r²SCANh run on α-beryllium sulphate finished: computed minimum vertical gap between the valence and conduction bands = 9.10 eV, calculated density = 2.51 g cm⁻³, decomposition energy (negative if stable) = -192 meV atom⁻¹ [expt.: density = 2.443 g/cm³ (tetragonal)]
HSE06 hybrid DFT run on Cu2 In2 S3 Te1 in C2 finished: computed minimum vertical gap between the valence and conduction bands = 1.07 eV, computed SOC-corrected band gap = 1.01 eV
HSE06 hybrid DFT run on gurimite (barium orthovanadate) finished: computed minimum vertical gap between the valence and conduction bands = 5.64 eV, calculated density = 5.15 g cm⁻³, decomposition energy (negative if stable) = -124 meV atom⁻¹ [expt.: optical gap = 4.0 eV (rhombohedral, fundamental absorption boundary, optical absorption), density = 5.14 g/cm³]
HSE06 hybrid DFT run on CdGeO3 ilmenite in R-3 finished: computed minimum vertical gap between the valence and conduction bands = 3.34 eV, computed SOC-corrected band gap = 3.19 eV